Relaxed structures from a DFT study of an O vacancy holding one H in amorphous Ga-Sn oxide (Ga:Sn = 1:1)

They can include metastable forms and reference structures, such as a clean host or a free molecule. Learned potentials proposed many of the starting structures, and made any amorphous part.

A periodic cell (Ga28O98Sn28), relaxed in r2SCAN:
154
Lattice="12.4645 0 0 0 12.4645 0 0 0 12.4645" pbc="T T T"
Ga 5.461 8.209 0.021
O 5.878 2.763 0.091
Sn 0.371 8.02 0.306
O 3.434 1.552 0.398
O 10.586 4.303 0.703
Sn 5.65 4.761 0.703
O 1.198 3.593 0.755
O 1.622 6.586 0.793
O 1.18 9.747 0.932
Sn 10.185 0.242 0.966
O 3.679 4.417 1.033
O 6.301 9.542 0.991
Ga 5.183 1.382 1.065
O 5.226 6.691 1.089
O 11.618 11.461 1.134
Ga 9.029 5.173 1.323
Ga 8.105 9.964 1.326
O 9.188 8.443 1.44
Sn 11.861 2.947 1.515
O 8.645 11.72 1.814
O 3.108 11.785 1.762
Sn 2.644 2.789 1.949
O 7.304 4.542 1.927
O 3.917 8.796 1.886
Ga 2.619 10.081 1.949
O 5.824 12.384 1.945
O 11.875 8.325 2.151
O 10.456 1.711 2.347
O 0.888 1.862 2.593
Sn 12.218 10.349 2.574
O 4.342 1.987 2.7
Ga 5.499 9.718 2.669
O 9.67 6.001 2.864
Sn 4.167 7.016 2.925
O 12.061 4.514 2.995
O 7.808 1.774 3.078
Sn 10.141 7.986 3.187
Sn 4.054 0.046 3.307
O 7.233 10.248 3.346
O 2.265 6.812 3.434
Sn 7.416 12.291 3.352
Ga 7.302 3.498 3.524
O 1.519 10.111 3.513
O 4.917 5.361 3.637
O 5.705 8.122 3.62
O 2.588 3.778 3.74
O 10.542 9.95 3.703
O 4.449 10.637 3.949
Ga 9.609 1.823 3.993
Sn 1.258 5.232 4.01
O 9.111 3.666 4.098
O 12.093 12.007 4.097
Ga 0.54 1.154 4.286
Sn 10.582 5.019 4.494
O 8.635 7.989 4.545
O 9.091 0.086 4.6
O 5.795 0.288 4.63
O 2.547 0.414 4.598
O 5.959 3.254 4.718
O 11.256 2.114 4.84
O 11.134 7.072 4.833
Ga 6.925 8.67 4.872
Sn 4.206 4.316 5.172
Ga 1.502 9.983 5.318
Sn 10.594 11.257 5.323
O 12.387 4.736 5.453
O 1.255 8.168 5.612
Ga 4.822 11.051 5.787
Ga 5.619 1.696 5.891
O 2.399 5.291 5.899
O 0.974 1.84 6.017
O 6.386 10.112 5.993
O 12.182 10.055 6.022
O 3.897 2.529 6.129
O 4.313 7.497 6.094
Ga 8.78 6.988 6.158
O 6.998 7.348 6.237
O 3.084 10.366 6.233
Ga 2.697 1.09 6.348
O 9.48 5.269 6.319
O 9.344 10.302 6.529
Sn 11.855 8.082 6.647
Sn 11.526 2.033 6.834
Sn 2.534 7.269 6.813
O 10.97 0.045 6.948
O 4.699 0.197 6.902
O 5.139 5.001 6.931
O 6.758 2.413 7.117
Ga 0.789 4.853 7.122
O 9.613 2.612 7.181
Ga 7.714 10.637 7.212
Ga 5.601 6.889 7.328
O 9.94 7.774 7.315
O 0.55 6.642 7.516
O 2.142 12.315 7.665
O 7.312 12.332 7.787
O 11.749 3.958 7.892
Ga 6.48 4.125 7.926
Ga 9.741 4.316 8.05
Ga 2.953 10.549 8.124
Ga 8.158 1.675 8.201
O 2.367 8.763 8.319
O 1.861 3.837 8.4
O 7.576 9.22 8.439
O 2.993 6.276 8.516
O 12.399 1.569 8.616
O 6.971 5.952 8.552
O 11.608 9.014 8.567
O 4.754 10.631 8.636
Ga 9.581 8.949 8.745
Ga 10.54 12.093 8.703
O 4.989 7.845 8.848
Sn 5.554 0.024 8.962
O 8.016 3.557 8.951
O 9.582 1.071 9.323
O 5.274 3.61 9.323
Sn 3.584 4.601 9.306
O 9.459 10.757 9.34
Sn 1.207 0.172 9.371
O 9.702 5.5 9.536
Sn 0.368 3.239 9.71
Sn 6.007 9.311 9.747
O 11.991 11.616 9.749
O 3.864 0.74 9.825
O 6.801 1.356 9.811
O 1.956 10.811 9.811
Sn 3.186 7.793 9.966
Sn 0.241 9.675 10.057
Sn 7.887 6.386 10.329
O 9.271 7.943 10.279
O 10.952 3.337 10.379
O 6.605 11.161 10.382
O 1.332 1.612 10.718
Sn 6.903 3.105 10.743
O 1.376 8.176 10.847
Ga 8.421 11.299 10.807
O 2.932 3.599 10.901
O 0.443 4.932 10.873
Ga 9.886 1.914 11.031
O 3.512 6.032 10.954
Ga 3.155 1.782 11.11
O 6.722 7.89 11.103
O 4.361 8.976 11.169
O 6.466 5.033 11.334
Sn 10.755 5.182 11.295
O 9.147 0.255 11.723
O 8.594 3.018 11.694
O 11.578 9.364 11.672
Ga 9.909 8.465 11.986
O 8.757 9.996 12.033
O 8.877 5.939 12.102
Sn 2.127 5.081 12.15
O 11.216 6.941 12.157
O 11.267 1.661 12.416

A periodic cell (Ga28HO97Sn28, charge +1), relaxed in r2SCAN:
154
Lattice="12.4645 0 0 0 12.4645 0 0 0 12.4645" pbc="T T T"
Ga 5.454 8.23 0.028
O 5.886 2.766 0.079
O 3.426 1.552 0.341
Sn 0.374 8 0.297
O 1.201 3.583 0.719
O 10.57 4.283 0.719
Sn 5.638 4.773 0.671
O 1.618 6.56 0.779
Sn 10.205 0.275 0.998
Ga 5.172 1.368 1.003
O 3.674 4.417 0.98
O 6.309 9.53 1.008
O 1.185 9.723 0.959
O 5.201 6.697 1.073
O 11.602 11.444 1.123
Ga 9.036 5.18 1.386
Ga 8.116 9.932 1.446
Sn 11.881 2.958 1.521
O 9.198 8.403 1.531
O 8.685 11.74 1.83
O 3.109 11.801 1.787
Sn 2.676 2.807 1.899
O 7.26 4.569 1.905
O 3.922 8.813 1.903
O 5.841 12.39 1.907
Ga 2.626 10.094 1.967
O 11.875 8.313 2.172
O 10.485 1.74 2.4
O 0.957 1.838 2.529
Sn 12.228 10.316 2.533
O 4.36 1.985 2.649
Ga 5.516 9.713 2.68
O 9.73 5.961 2.93
Sn 4.169 7.013 2.902
O 12.104 4.506 2.972
O 7.766 1.803 3.051
Sn 4.144 0.045 3.28
Sn 10.168 7.944 3.251
O 7.257 10.282 3.306
Sn 7.437 12.319 3.324
O 2.269 6.857 3.421
Ga 7.167 3.529 3.489
O 1.509 10.178 3.531
O 5.708 8.114 3.62
O 2.601 3.783 3.713
O 4.917 5.372 3.653
O 10.59 9.965 3.779
Ga 9.517 1.955 3.975
Sn 1.282 5.257 3.962
O 4.488 10.64 3.97
O 12.116 12.118 4.007
O 8.902 3.767 4.09
Ga 0.855 1.027 4.169
Sn 10.6 4.834 4.54
O 9.141 0.159 4.591
O 5.83 0.297 4.622
O 2.632 0.395 4.599
O 8.623 8.052 4.567
O 5.873 3.23 4.719
O 11.028 2.683 4.865
O 11.089 7.099 4.917
Ga 6.872 8.563 4.933
Sn 4.178 4.329 5.185
Sn 10.69 11.377 5.245
Ga 1.53 10.038 5.339
O 12.453 4.867 5.437
O 1.246 8.24 5.627
Ga 4.874 11.043 5.804
Ga 5.597 1.695 5.905
O 0.941 1.82 5.87
O 2.439 5.347 5.876
O 6.504 10.127 5.966
Ga 8.832 6.959 6.117
O 4.353 7.545 6.13
O 12.206 10.188 6.09
O 3.866 2.54 6.172
O 7.015 7.228 6.235
O 3.125 10.361 6.25
Ga 2.705 1.106 6.366
O 9.549 5.274 6.381
H 11.175 0.341 6.501
Sn 11.847 8.116 6.634
Sn 11.537 2.166 6.733
Sn 2.552 7.319 6.807
O 4.697 0.189 6.884
O 5.099 4.982 6.977
O 9.589 11.025 6.967
O 6.757 2.41 7.111
Ga 0.813 4.923 7.11
O 9.612 2.578 7.24
O 9.834 8.076 7.161
Ga 7.744 10.647 7.271
Ga 5.611 6.854 7.361
O 0.57 6.697 7.511
O 2.125 12.316 7.624
O 11.755 4.003 7.845
O 7.261 12.319 7.811
Ga 6.468 4.106 7.946
Ga 9.73 4.288 8.095
Ga 2.956 10.566 8.144
Ga 8.137 1.659 8.21
O 1.851 3.844 8.34
O 2.36 8.789 8.347
O 7.577 9.199 8.415
O 12.386 1.601 8.483
O 2.979 6.283 8.505
O 6.957 5.926 8.583
O 11.58 8.833 8.616
O 4.76 10.628 8.636
Ga 10.272 11.835 8.606
O 4.989 7.836 8.857
Ga 9.572 8.83 8.856
Sn 5.546 0.018 8.994
O 8.008 3.535 8.962
O 9.577 0.93 9.242
Sn 1.075 0.153 9.262
O 5.263 3.576 9.338
Sn 3.583 4.584 9.258
O 11.919 11.482 9.333
O 9.689 5.489 9.557
O 9.441 10.561 9.588
Sn 0.361 3.243 9.658
O 3.862 0.739 9.795
O 6.816 1.331 9.826
Sn 6 9.299 9.754
O 1.891 10.854 9.818
Sn 3.193 7.771 9.972
Sn 0.243 9.62 10.011
O 10.933 3.289 10.316
Sn 7.851 6.341 10.377
O 9.242 7.865 10.364
O 6.591 11.132 10.423
O 1.259 1.56 10.638
Sn 6.91 3.077 10.752
O 2.828 3.57 10.82
O 0.388 4.922 10.849
O 3.516 5.992 10.934
O 1.388 8.156 10.852
Ga 8.379 11.235 10.949
Ga 9.907 1.845 10.981
Ga 3.082 1.749 11.057
O 6.702 7.879 11.107
O 4.348 8.975 11.169
O 6.46 5.013 11.314
Sn 10.725 5.144 11.315
O 9.195 0.219 11.725
O 8.624 2.961 11.653
O 11.591 9.347 11.651
Sn 2.097 5.069 12.101
O 8.856 5.898 12.145
Ga 9.911 8.439 12.051
O 11.201 6.921 12.194
O 8.749 9.941 12.155
O 11.275 1.666 12.427

A periodic cell (Ga28HO97Sn28, charge +1), relaxed in HSE06:
154
Lattice="12.4645 0 0 0 12.4645 0 0 0 12.4645" pbc="T T T"
Ga 5.472 8.215 0.024
O 5.87 2.77 0.071
O 3.405 1.554 0.343
Sn 0.368 8.003 0.284
O 1.197 3.59 0.742
O 10.574 4.285 0.721
Sn 5.633 4.768 0.672
O 1.591 6.559 0.754
Sn 10.222 0.272 1
Ga 5.152 1.373 0.992
O 3.674 4.41 0.975
O 6.307 9.508 1.02
O 1.181 9.704 0.973
O 5.19 6.689 1.073
O 11.617 11.454 1.153
Ga 9.037 5.18 1.389
Ga 8.113 9.937 1.446
Sn 11.88 2.96 1.528
O 9.201 8.412 1.536
O 3.131 11.786 1.799
O 8.69 11.752 1.814
Sn 2.671 2.808 1.903
O 7.253 4.569 1.899
O 3.917 8.812 1.937
O 5.843 12.413 1.899
Ga 2.622 10.091 1.974
O 11.857 8.312 2.159
O 10.501 1.734 2.402
O 0.958 1.849 2.537
Sn 12.225 10.294 2.533
O 4.344 1.978 2.636
Ga 5.518 9.709 2.691
O 9.744 5.965 2.93
Sn 4.17 7.015 2.907
O 12.109 4.491 2.988
O 7.781 1.806 3.057
Sn 4.157 0.05 3.279
Sn 10.16 7.947 3.251
O 7.254 10.309 3.281
Sn 7.439 12.331 3.302
O 2.276 6.821 3.406
Ga 7.177 3.528 3.488
O 1.496 10.173 3.532
O 5.7 8.118 3.637
O 2.61 3.783 3.71
O 4.906 5.385 3.663
O 10.597 9.961 3.776
Ga 9.526 1.955 3.967
Sn 1.291 5.239 3.968
O 4.5 10.656 3.976
O 12.121 12.11 4.027
O 8.916 3.774 4.064
Ga 0.858 1.016 4.164
Sn 10.604 4.833 4.537
O 9.154 0.154 4.568
O 5.841 0.314 4.601
O 2.641 0.409 4.589
O 8.611 8.051 4.557
O 5.872 3.229 4.702
O 11.01 2.702 4.886
O 11.069 7.122 4.929
Ga 6.859 8.544 4.957
Sn 4.191 4.332 5.187
Sn 10.687 11.372 5.234
Ga 1.525 10.03 5.338
O 12.453 4.896 5.432
O 1.257 8.239 5.646
Ga 4.873 11.046 5.805
Ga 5.601 1.696 5.899
O 0.927 1.812 5.863
O 2.446 5.34 5.878
O 6.505 10.127 5.962
Ga 8.856 6.971 6.105
O 4.355 7.55 6.149
O 12.195 10.173 6.078
O 3.872 2.542 6.161
O 7.039 7.238 6.264
O 3.11 10.384 6.253
Ga 2.698 1.121 6.351
O 9.555 5.278 6.367
H 11.162 0.347 6.511
Sn 11.856 8.118 6.634
Sn 11.525 2.168 6.732
Sn 2.561 7.311 6.814
O 4.72 0.183 6.876
O 5.142 4.992 6.932
O 9.582 11.041 6.952
O 6.753 2.413 7.109
Ga 0.809 4.929 7.11
O 9.851 8.073 7.168
O 9.613 2.586 7.262
Ga 7.739 10.654 7.268
Ga 5.617 6.85 7.368
O 0.581 6.702 7.507
O 2.155 12.353 7.64
O 11.755 4.002 7.839
O 7.26 12.316 7.831
Ga 6.45 4.106 7.95
Ga 9.725 4.296 8.089
Ga 2.963 10.57 8.145
Ga 8.124 1.669 8.22
O 2.391 8.781 8.344
O 1.834 3.866 8.366
O 7.579 9.215 8.42
O 12.376 1.609 8.472
O 3.018 6.279 8.497
O 6.953 5.923 8.604
O 11.593 8.835 8.611
Ga 10.258 11.839 8.597
O 4.761 10.632 8.652
O 4.999 7.84 8.864
Ga 9.573 8.826 8.855
Sn 5.553 0.01 9.003
O 7.987 3.539 8.967
Sn 1.051 0.153 9.234
O 9.563 0.928 9.242
O 5.237 3.61 9.337
Sn 3.55 4.587 9.297
O 11.909 11.483 9.314
O 9.686 5.469 9.57
O 9.448 10.555 9.582
Sn 0.342 3.24 9.652
O 3.9 0.73 9.83
O 6.797 1.348 9.815
Sn 6.005 9.295 9.754
O 1.864 10.858 9.784
Sn 3.197 7.773 9.966
Sn 0.237 9.624 10.007
O 10.933 3.282 10.332
Sn 7.854 6.334 10.379
O 9.241 7.855 10.357
O 6.604 11.121 10.421
O 1.26 1.556 10.597
Sn 6.901 3.08 10.752
O 2.818 3.561 10.843
O 1.396 8.182 10.844
O 0.379 4.898 10.861
O 3.468 5.99 10.928
Ga 8.392 11.225 10.948
Ga 9.9 1.838 10.984
Ga 3.07 1.735 11.056
O 6.709 7.872 11.098
O 4.36 8.95 11.167
O 6.466 5.007 11.327
Sn 10.726 5.138 11.32
O 11.596 9.344 11.644
O 9.234 0.195 11.722
O 8.604 2.93 11.65
Ga 9.911 8.435 12.045
Sn 2.08 5.057 12.112
O 8.861 5.882 12.139
O 11.202 6.924 12.17
O 8.746 9.929 12.154
O 11.272 1.674 12.443

A periodic cell (Ga28O98Sn28), relaxed in HSE06:
154
Lattice="12.4645 0 0 0 12.4645 0 0 0 12.4645" pbc="T T T"
Ga 5.481 8.195 0.016
O 5.864 2.766 0.086
Sn 0.365 8.023 0.297
O 3.412 1.554 0.396
O 10.589 4.307 0.704
Sn 5.644 4.755 0.703
O 1.195 3.596 0.775
O 1.594 6.581 0.767
Sn 10.201 0.244 0.969
O 3.678 4.409 1.025
O 6.297 9.522 1
O 1.174 9.731 0.95
Ga 5.16 1.384 1.053
O 5.214 6.683 1.089
O 11.624 11.469 1.165
Ga 9.029 5.174 1.323
Ga 8.099 9.97 1.336
O 9.188 8.453 1.447
Sn 11.858 2.952 1.52
O 8.65 11.735 1.798
O 3.139 11.77 1.775
O 7.298 4.543 1.923
O 3.909 8.795 1.923
O 5.831 12.41 1.939
Sn 2.638 2.787 1.952
Ga 2.613 10.081 1.959
O 11.855 8.327 2.137
O 10.466 1.711 2.345
O 0.883 1.877 2.602
Sn 12.213 10.331 2.577
O 4.324 1.979 2.686
Ga 5.498 9.717 2.677
O 9.678 6.006 2.859
Sn 4.166 7.019 2.93
O 12.067 4.511 3.007
O 7.824 1.782 3.089
Sn 10.133 7.989 3.186
Sn 4.07 0.051 3.311
O 7.23 10.272 3.316
Sn 7.421 12.305 3.333
O 2.27 6.78 3.42
Ga 7.314 3.503 3.527
O 1.504 10.112 3.517
O 5.697 8.125 3.632
O 2.597 3.778 3.735
O 4.903 5.375 3.652
O 10.556 9.939 3.713
Ga 9.614 1.825 3.985
Sn 1.27 5.216 4.013
O 4.463 10.653 3.959
O 9.126 3.679 4.096
O 12.093 12 4.11
Ga 0.525 1.151 4.284
Sn 10.59 5.033 4.486
O 8.623 7.989 4.535
O 9.102 0.081 4.574
O 5.81 0.308 4.61
O 2.564 0.423 4.59
O 5.96 3.257 4.706
O 11.249 2.112 4.849
O 11.114 7.081 4.837
Ga 6.912 8.649 4.891
Sn 4.219 4.318 5.176
Ga 1.498 9.978 5.321
Sn 10.593 11.259 5.319
O 12.392 4.76 5.446
O 1.265 8.169 5.629
Ga 4.821 11.05 5.793
Ga 5.624 1.697 5.887
O 2.407 5.288 5.898
O 0.959 1.825 6.012
O 12.178 10.045 6.022
O 6.39 10.112 5.985
O 3.903 2.53 6.12
Ga 8.799 6.996 6.146
O 4.314 7.502 6.114
O 3.071 10.384 6.24
Ga 2.693 1.102 6.332
O 9.498 5.28 6.313
O 7.016 7.348 6.257
O 9.342 10.331 6.529
Sn 11.864 8.085 6.649
Sn 11.513 2.03 6.83
Sn 2.542 7.265 6.821
O 10.965 0.048 6.942
O 4.725 0.188 6.895
O 5.172 5.008 6.9
O 6.755 2.418 7.117
Ga 0.785 4.86 7.121
O 9.614 2.619 7.2
Ga 7.71 10.639 7.212
Ga 5.606 6.885 7.335
O 9.95 7.798 7.299
O 0.558 6.647 7.509
O 2.177 12.351 7.681
O 7.31 12.328 7.807
O 11.751 3.956 7.883
Ga 6.465 4.124 7.936
Ga 9.743 4.322 8.046
Ga 2.961 10.554 8.13
Ga 8.143 1.685 8.214
O 2.394 8.757 8.321
O 1.844 3.857 8.418
O 7.576 9.23 8.443
O 3.023 6.272 8.509
O 12.383 1.577 8.604
O 6.97 5.949 8.573
O 11.618 8.998 8.572
Ga 9.582 8.943 8.747
O 4.758 10.633 8.65
Ga 10.517 12.089 8.69
O 4.997 7.847 8.854
Sn 5.564 0.016 8.971
O 7.999 3.562 8.958
Sn 1.173 0.17 9.34
O 9.57 1.067 9.321
O 5.251 3.643 9.328
Sn 3.555 4.602 9.335
O 9.461 10.745 9.343
O 9.703 5.487 9.544
Sn 0.352 3.237 9.7
Sn 6.011 9.306 9.746
O 11.98 11.606 9.716
O 6.787 1.373 9.801
O 1.929 10.82 9.781
O 3.91 0.733 9.856
Sn 3.191 7.791 9.963
Sn 0.238 9.674 10.051
Sn 7.892 6.379 10.33
O 9.267 7.935 10.277
O 10.952 3.334 10.388
O 6.615 11.149 10.38
O 1.334 1.606 10.67
Sn 6.897 3.106 10.745
O 1.388 8.201 10.844
Ga 8.43 11.284 10.812
O 2.915 3.589 10.914
O 0.434 4.908 10.883
O 3.468 6.026 10.947
Ga 9.883 1.905 11.03
Ga 3.145 1.768 11.104
O 6.728 7.882 11.092
O 4.373 8.949 11.166
O 6.473 5.024 11.348
Sn 10.757 5.178 11.298
O 9.192 0.229 11.717
O 8.577 2.985 11.692
O 11.585 9.361 11.665
Ga 9.909 8.467 11.983
O 8.751 9.984 12.04
O 8.882 5.92 12.092
O 11.216 6.945 12.134
Sn 2.111 5.068 12.158
O 11.266 1.67 12.428

A periodic cell (Ga28HO97Sn28, net moment 1 μB), relaxed in r2SCAN:
154
Lattice="12.4645 0 0 0 12.4645 0 0 0 12.4645" pbc="T T T"
Ga 5.472 8.223 0.043
O 11.272 1.647 0.052
O 5.837 2.726 0.065
Sn 0.384 7.946 0.261
O 3.375 1.535 0.402
Sn 5.614 4.746 0.645
O 10.546 4.26 0.745
O 1.182 3.567 0.754
O 1.66 6.552 0.768
O 1.197 9.709 0.871
O 11.359 11.192 0.908
O 3.666 4.404 1.036
O 6.319 9.536 1.02
Sn 10.204 0.238 1.077
Ga 5.127 1.354 1.052
O 5.216 6.676 1.067
Ga 9 5.155 1.374
Ga 8.127 9.948 1.411
O 9.179 8.391 1.479
Sn 11.856 2.965 1.598
O 3.025 11.779 1.796
O 7.23 4.546 1.881
O 3.937 8.79 1.861
Ga 2.618 10.043 1.943
O 8.641 11.726 1.888
Sn 2.62 2.792 1.963
O 5.77 12.366 1.952
O 11.89 8.254 2.114
Sn 12.224 10.284 2.382
O 10.43 1.742 2.458
O 0.882 1.891 2.66
O 4.296 1.952 2.707
Ga 5.495 9.727 2.682
O 9.709 5.958 2.903
Sn 4.189 6.985 2.892
O 12.105 4.563 2.985
O 7.703 1.804 3.092
Sn 10.162 7.935 3.202
Sn 4.004 0.027 3.322
O 2.3 6.838 3.435
O 7.21 10.275 3.362
Sn 7.374 12.315 3.355
Ga 7.111 3.552 3.494
O 1.494 10.04 3.467
O 12.072 11.997 3.535
O 5.688 8.119 3.615
O 10.549 9.919 3.627
O 2.634 3.824 3.732
O 4.971 5.369 3.676
Ga 9.45 2.008 4.027
Sn 1.281 5.259 4
O 4.421 10.625 3.967
O 8.823 3.821 4.109
Ga 0.615 0.966 4.285
Sn 10.572 4.883 4.548
O 8.613 8.029 4.525
O 9.096 0.182 4.622
O 5.729 0.266 4.651
O 2.467 0.391 4.657
O 5.845 3.188 4.728
O 10.954 2.832 4.869
O 11.044 7.114 4.913
Ga 6.88 8.583 4.904
Sn 10.744 11.388 5.035
Sn 4.198 4.323 5.197
Ga 1.548 10.01 5.271
O 12.432 4.983 5.468
O 1.288 8.221 5.636
O 11.838 0.44 5.785
O 1.035 2.289 5.833
Ga 4.876 11.088 5.798
O 2.455 5.332 5.911
O 12.178 10.126 5.938
Ga 5.607 1.67 5.96
O 6.423 10.082 5.993
Ga 8.867 7.012 6.12
O 4.378 7.53 6.133
O 3.903 2.53 6.216
O 3.105 10.422 6.236
Ga 2.537 1.309 6.338
O 7.052 7.284 6.254
O 9.546 5.304 6.418
Sn 11.881 8.126 6.616
Sn 11.601 2.214 6.686
Sn 2.584 7.302 6.821
O 5.168 4.984 6.944
O 4.878 0.157 6.995
O 6.839 2.398 7.09
Ga 0.837 4.92 7.122
O 9.873 8.154 7.159
Ga 7.746 10.603 7.205
O 9.684 2.53 7.285
H 10.424 11.877 7.29
Ga 5.649 6.855 7.356
O 0.587 6.71 7.544
O 2.202 0 7.617
O 7.449 12.281 7.835
O 11.775 4.024 7.888
Ga 6.513 4.092 7.921
Ga 9.735 4.281 8.101
Ga 3.007 10.561 8.111
Ga 8.205 1.635 8.239
O 2.447 8.766 8.323
O 1.868 3.837 8.391
O 7.628 9.209 8.434
O 12.335 1.55 8.482
O 3.03 6.261 8.508
O 6.996 5.916 8.575
O 11.639 9.008 8.568
O 4.795 10.595 8.656
Ga 10.487 12.049 8.827
O 5.048 7.81 8.879
Ga 9.622 8.91 8.869
O 8.038 3.532 8.963
Sn 5.595 12.452 8.993
Sn 1.156 0.188 9.269
O 5.29 3.562 9.3
Sn 3.607 4.572 9.296
O 9.562 1.023 9.452
O 9.49 10.668 9.523
Sn 0.33 3.231 9.649
O 9.713 5.479 9.571
O 1.953 10.849 9.704
O 6.838 1.331 9.799
Sn 6.042 9.293 9.771
O 12 11.622 9.81
O 3.929 0.682 9.895
Sn 3.233 7.767 9.967
Sn 0.276 9.674 10.055
O 9.277 7.88 10.336
O 10.946 3.283 10.401
Sn 7.877 6.341 10.365
O 6.629 11.139 10.418
O 1.319 1.621 10.613
Sn 6.9 3.068 10.742
O 1.423 8.18 10.831
O 2.971 3.567 10.899
O 0.434 4.895 10.861
O 3.523 5.996 10.949
Ga 8.426 11.294 10.929
Ga 3.135 1.744 11.098
Ga 9.876 1.886 11.127
O 6.738 7.872 11.127
O 4.381 8.969 11.174
O 6.442 5.003 11.297
Sn 10.732 5.123 11.337
O 11.593 9.248 11.619
O 8.585 3.04 11.709
O 9.097 0.271 11.856
Ga 9.9 8.43 12.048
Sn 2.119 5.03 12.123
O 8.852 5.907 12.141
O 8.739 9.95 12.107
O 11.206 6.87 12.2

A periodic cell (Ga28HO97Sn28, net moment 1 μB), relaxed in HSE06:
154
Lattice="12.4645 0 0 0 12.4645 0 0 0 12.4645" pbc="T T T"
Ga 5.493 8.207 0.037
O 11.26 1.655 0.063
O 5.825 2.731 0.063
Sn 0.38 7.953 0.254
O 3.357 1.536 0.397
Sn 5.608 4.742 0.648
O 10.55 4.263 0.748
O 1.634 6.549 0.742
O 1.177 3.571 0.771
O 1.195 9.696 0.89
O 11.385 11.211 0.934
Ga 5.107 1.355 1.039
O 3.663 4.392 1.024
O 6.318 9.513 1.031
Sn 10.212 0.233 1.072
O 5.201 6.669 1.068
Ga 9.003 5.157 1.379
Ga 8.123 9.946 1.42
O 9.184 8.396 1.488
Sn 11.853 2.961 1.6
O 3.05 11.766 1.807
O 7.222 4.549 1.878
O 3.931 8.789 1.897
O 8.646 11.732 1.877
O 5.774 12.388 1.949
Sn 2.613 2.787 1.961
Ga 2.616 10.041 1.954
O 11.877 8.258 2.104
Sn 12.226 10.273 2.391
O 10.449 1.726 2.459
O 0.878 1.894 2.659
O 4.279 1.944 2.691
Ga 5.497 9.722 2.693
O 9.726 5.964 2.905
Sn 4.187 6.99 2.899
O 12.108 4.541 2.998
O 7.715 1.802 3.097
Sn 10.161 7.938 3.205
Sn 4.016 0.032 3.322
O 7.208 10.295 3.338
Sn 7.377 12.322 3.338
O 2.302 6.801 3.422
Ga 7.122 3.548 3.49
O 1.49 10.034 3.475
O 5.681 8.122 3.633
O 10.561 9.914 3.633
O 12.09 11.977 3.554
O 2.64 3.819 3.725
O 4.955 5.38 3.68
Ga 9.459 2.002 4.014
Sn 1.289 5.237 4
O 4.435 10.642 3.974
O 8.84 3.824 4.072
Ga 0.616 0.962 4.281
Sn 10.575 4.881 4.544
O 8.605 8.027 4.518
O 9.103 0.173 4.6
O 5.736 0.279 4.64
O 2.477 0.408 4.645
O 5.845 3.191 4.712
O 10.934 2.845 4.887
O 11.032 7.132 4.926
Ga 6.874 8.567 4.924
Sn 10.745 11.386 5.028
Sn 4.21 4.328 5.196
Ga 1.548 10.008 5.276
O 12.433 5.001 5.457
O 1.299 8.227 5.66
O 11.81 0.446 5.778
O 1.012 2.279 5.822
Ga 4.885 11.098 5.798
O 2.459 5.324 5.907
O 12.175 10.122 5.938
Ga 5.61 1.675 5.956
O 6.436 10.092 5.983
Ga 8.889 7.023 6.11
O 4.377 7.529 6.148
O 3.906 2.536 6.2
O 3.1 10.446 6.241
Ga 2.53 1.331 6.321
O 7.072 7.294 6.278
O 9.549 5.305 6.401
Sn 11.889 8.132 6.618
Sn 11.582 2.21 6.684
Sn 2.59 7.289 6.825
O 5.205 4.993 6.906
O 4.907 0.152 6.996
O 6.831 2.405 7.093
Ga 0.825 4.925 7.118
O 9.893 8.144 7.17
Ga 7.744 10.615 7.208
O 9.681 2.539 7.303
H 10.421 11.905 7.298
Ga 5.655 6.851 7.36
O 0.594 6.712 7.534
O 2.222 0.045 7.62
O 11.771 4.021 7.882
Ga 6.495 4.094 7.93
O 7.452 12.282 7.858
Ga 9.729 4.288 8.095
Ga 3.022 10.549 8.112
Ga 8.192 1.647 8.249
O 2.475 8.752 8.323
O 1.849 3.856 8.405
O 7.632 9.227 8.438
O 12.321 1.56 8.47
O 3.066 6.255 8.499
O 6.992 5.915 8.596
O 11.652 9.004 8.57
O 4.801 10.598 8.668
Ga 10.468 12.052 8.839
O 5.055 7.815 8.881
Ga 9.625 8.906 8.87
O 8.019 3.538 8.969
Sn 5.602 12.448 8.999
Sn 1.132 0.188 9.23
O 5.264 3.596 9.304
Sn 3.573 4.571 9.322
O 9.552 1.031 9.457
O 9.494 10.66 9.531
Sn 0.314 3.23 9.642
O 9.709 5.461 9.583
O 1.929 10.855 9.657
O 6.816 1.35 9.79
Sn 6.047 9.289 9.768
O 11.998 11.62 9.793
O 3.965 0.673 9.926
Sn 3.238 7.763 9.963
Sn 0.274 9.678 10.051
O 9.277 7.873 10.333
O 10.949 3.283 10.417
Sn 7.883 6.334 10.368
O 6.635 11.127 10.416
O 1.32 1.613 10.566
Sn 6.89 3.073 10.744
O 1.436 8.21 10.828
O 2.948 3.556 10.908
O 0.427 4.875 10.868
O 3.478 5.989 10.94
Ga 8.428 11.278 10.937
Ga 3.121 1.729 11.091
Ga 9.867 1.886 11.13
O 6.746 7.866 11.117
O 4.394 8.941 11.171
O 6.446 4.998 11.312
Sn 10.734 5.121 11.342
O 11.6 9.249 11.616
O 8.564 3.017 11.71
O 9.123 0.25 11.85
Ga 9.904 8.429 12.046
Sn 2.101 5.018 12.13
O 8.859 5.893 12.137
O 8.739 9.938 12.116
O 11.21 6.876 12.176
